Calculated properties

formula & space group & method & total magnetic moment per atom [μB/atom] \\
\hline
Sr2Co2O5 & Cc & DFT-r2SCAN & 0.00 \\
Sc5TaC4 & C2 & DFT-r2SCAN & 0.00 \\